{"formula": "one Cr atom on free-standing monolayer 1H-WSe2 with one Se vacancy in the upper face", "xc": "HSE06+rVV10 on r2SCAN+rVV10 geometries", "remark": "the same calculation in r2SCAN+rVV10 missed its lab check", "E_bind at the most favourable binding site, free-atom reference, positive when bound [eV]": 2.73, "transition-state energy for penetration relative to the free atom [eV]": 1.04, "energy relative to an adatom on the pristine sheet at its deepest site [eV]": -1.97, "energy change from an adatom on the pristine sheet to the transition state for crossing the sheet [eV]": 1.80}
{"formula": "cyclo[C(CH2CH3)(SiH3)CHCHCHCH](ad) → C2H5C5H4(ad) + SiH3(ad) step on the mixed Ru/Si termination of CsCl-type RuSi(110)", "xc": "harmonic transition-state theory on rev-vdW-DF2", "remark": "this method missed its lab check on barriers; it probably has a faster way to split", "log10(k_f/s⁻¹) at 200 °C": 2.5, "log10(k_f/s⁻¹) at 300 °C": 4.7, "log10(k_f/s⁻¹) at 400 °C": 6.2, "log10 of the reverse reaction rate per site in s⁻¹ at unit coverages and 300 °C": 3.8, "reactive sticking coefficient at 300 °C (log10)": 0.0}
{"formula": "periclase (MgO)", "case": "Rh_Mg, q = +1, n_def = 1 × 10²⁰ cm⁻³, no scattering by free carriers", "xc": "HSE06 (partly with r2SCAN force constants) + T-matrix and Boltzmann transport", "remark": "the same calculation in r2SCAN missed its lab check on dopants that give free carriers; the defect's scattering is probably a little low", "lattice thermal conductivity at room temperature with a boundary scattering length of 20 nm [W/(m K)]": 17.3, "lattice thermal conductivity at room temperature with a boundary scattering length of 100 nm [W/(m K)]": 26.5, "lattice thermal conductivity at room temperature with a boundary scattering length of 1000 nm [W/(m K)]": 34.9}
{"formula": "clean RuAl(110)", "case": "O atom (bonded to C, and to Al of the surface) of intact adsorbed COS, coverage 1.00 × 10¹⁴ cm⁻²", "xc": "r2SCAN on r2SCAN+rVV10 geometries", "remark": "at best metastable, as a reacted form is lower", "ground-state Bader charge of O [e]": -1.27, "Bader charge on core-ionised O, counting the hole's positive charge [e]": -0.82, "Bader electron gain ΔN of the adsorbate in response to core ionization (overestimates the transferred charge)": 0.73}
{"formula": "OSG (SiCOH) with two methyl groups per three Si atoms (modeled as Si27C18O45H54)", "case": "reaction Si-O + H2O → Si-OH + H-O of one molecule with one Si-O bond, one typical bond, r = 1.62 Å, θ(Si–O–Si) = 150°, nearest neighbors of attacked Si: 3 O and 1 C, of leaving O: 2 Si", "xc": "PBE0-D3(BJ) on r2SCAN+rVV10 geometries", "remark": "the glass is a bond-switching model", "calculated E_g(Γ) before the molecule arrives [eV]": 7.91, "calculated reactant-state energy gap of the cell at the Gamma point (molecule alongside) [eV]": 7.66, "calculated zone-center band gap of the transition-state supercell [eV]": 7.49, "calculated Γ–Γ gap of the periodic cell in the product configuration [eV]": 7.89}
{"formula": "amorphous HfO2", "case": "reaction Hf-O + CH3OH → Hf-OCH3 + H-O of one molecule with one Hf-O bond, at one 2.4 Å bond picked for a low transition state, with the attacked Hf bonded to 6 O, and the leaving O to 4 Hf at angles of 88°, 122° and 132° to the bond", "xc": "r2SCAN+rVV10", "remark": "this method missed its lab check on reaction energies; a learned potential made the glass; other bonds change too; the search is unsure in glasses with a metal; the attacked bond doesn't fully break", "free energy change of the reaction at 25 °C with every gaseous species at 1 bar [eV]": 1.20, "free energy change of the reaction at 400 °C with every gaseous species at 1 bar [eV]": 1.99, "free energy change of the reaction at 900 °C with every gaseous species at 1 bar [eV]": 3.00}
{"formula": "monolayer MoS2, after adsorbing 0.7 O per nm²", "case": "1.40 nm² cell", "xc": "r2SCAN+rVV10", "surface-modification-induced change in vacuum level relative to the electrostatic potential at the slab center [eV]": 0.28}
{"formula": "amorphous oxide of In and Ga in the atomic ratio 3:1", "case": "In atom (bonded to 5 O at 2.04 to 2.22 Å), pristine, quenched model 1", "xc": "r2SCAN with semicore states", "remark": "such values missed their lab check, which had only other elements; a learned potential made the glass", "¹¹⁵In NMR quadrupolar coupling parameter C_Q [MHz]": -219}
{"formula": "clean C54-TiSi2(001)", "case": "reaction Hf(NMe2)4 → C8H23HfN4* + H* (by C-H scission; Hf(NMe2)4 = tetrakis(dimethylamido)hafnium) at a full inhibitor layer of butanal (bound by butanal → C4H7O* + H*; 3.8 per nm²), less one molecule per cell,, 1.57 nm² of surface per supercell", "xc": "rev-vdW-DF2//r2SCAN+rVV10", "remark": "not checked against measurements; a product has no bond to the surface, and might desorb; the inhibitors move aside, over an unknown barrier; the slab has a lower form", "adsorbed-product state energy with respect to the isolated reactants [eV]": 0.19}
{"formula": "amorphous oxide with a metal composition of In:Ga:Zn = 1:1:4", "case": "H atom (neighbours In at 1.80 Å (which has 4 O), Zn at 1.95 Å (4 O); nearest O at 2.60 and 2.67 Å) at an O vacancy holding one H (charge +1; as H on metal; the missing O was bonded to 1 In, 1 Ga and 1 Zn; nearest metals In at 1.8 Å, Zn at 2.5 Å, Ga at 2.6 Å, In at 3.2 Å and Zn at 3.4 Å)", "xc": "r2SCAN", "remark": "such values missed their lab check, which had only other elements; a learned potential made the glass", "NQCC C_Q for ²H [MHz]": 0.048, "asymmetry parameter of the nuclear quadrupole interaction": 0.31}
{"formula": "dried a-SiO2 substrate with strained Si exposed at the surface and free OH at 1.4 groups/nm²", "case": "reaction MoO2Cl2 → MoO2Cl2* (in which the surface's O-Si bond parts) at a full inhibitor layer of (dimethylamino)trimethylsilane (bound by SiMe3(NMe2) → SiC3H9* + C2H6N*; 0.7 per nm²), 1.45 nm² of surface per supercell", "xc": "optB88-vdW//r2SCAN+rVV10", "remark": "not checked against measurements; one patch of a glass that a learned potential made; the slab has a lower form", "adsorbed-product state energy with respect to the isolated reactants [eV]": -1.58}
{"formula": "PbHfO3 (perovskite)", "case": "R3c, stress-free, axes a_pc ≤ b_pc ≤ c_pc", "xc": "PBEsol", "remark": "not checked against measurements", "avg. ∠M–X–M (X = anion linking MX₆ octahedra) [degrees]": 161.5, "maximum angular distortion of the unit cell from 90° [degrees]": 0.3}